Calculated properties

KI (Fm-3m) (at 2 GPa) was studied in GW (G0W0 from PBE), where its computed energy gap equals 6.21 eV. Experimentally, KI (Fm-3m) at ambient pressure has a band gap of 6.32 eV (from Wannier series limit, n=1 and 2 lines, optical exciton series). Within PBE+D3(BJ), 3C-AlN is found to have a Voigt–Reuss–Hill shear modulus of 118.8 GPa, a Young's modulus (Voigt–Reuss–Hill average) of 296.1 GPa, an elastic constant C11 of 279.8 GPa, an elastic constant C12 of 152.7 GPa and an elastic constant C44 of 180.2 GPa. Measurements on AlN (P63mc) find a shear modulus of 131 GPa and a Young's modulus of 330 GPa (commercial ceramic). ordered Mo₀.₂₅W₀.₇₅ (Fm3̄m) (+2% isotropic strain within the (001) plane) was studied in PBEsol (remark: doubtful: the k-mesh, or the interpolation on it, may be too coarse), where its average DOS within approximately ±0.2 eV of the Fermi level equals 0.522 states/eV per atom and its mean carrier speed at the Fermi energy equals 5.523 10⁵ m/s. Within PBE, ordered In₀.₇₅Al₀.₂₅N (P4̄3m) is found to have a cell volume per atom of 14.5 Å3/atom. Within WC+SOC, tetrataenite (FeNi) is found to have an average DOS within approximately ±0.2 eV of the Fermi level of 0.646 states/eV per atom, a mean carrier speed at the Fermi energy of 4.334 10⁵ m/s and a largest local spin magnetic moment μ_spin of 2.522 μB. In experiments on Fe0.5Ni0.5 (alloy, Fm-3m), the ordered moment is 2.6 μB (for Fe, neutron diffraction and magnetometry). Within LDA, ordered Ta₀.₅Nb₀.₅C (P6̄m2) (P6̄m2 chemical order, 25% hetero-pairs) is found to have an average DOS within approximately ±0.4 eV of the Fermi level of 0.761 states/eV per atom. Within PBEsol, ordered In₀.₄Ga₀.₆Sb (R3m) (remark: doubtful) is found to have an average DOS within approximately ±0.2 eV of the Fermi level of 0.027 states/eV per atom. Within SevenNet-l3i5 (machine-learned potential), ordered Mg₀.₅Zn₀.₅O (C2/m) is found to have a cell volume per atom of 12.9 Å3/atom. SnGe2N4 (Imma) (+1.5% biaxial strain in the (001) plane) was studied in LDA, where its mh* (harmonic average over directions) equals 0.736 mₑ. GaIn₂PAs₂ (P3m1) (uniaxial strain ε = +1% along [0001]) was studied in PBEsol, where its mean strain normal to the load axis equals -0.223 %. Within r²SCAN, L12 Pd3Au (Pm-3m) is found to have a cell volume per atom of 15.6 Å3/atom. NiRu₂Ge₂Si (P3m1) (at 6 GPa) was studied in PBEsol, where its average DOS within approximately ±0.2 eV of the Fermi level equals 0.960 states/eV per atom.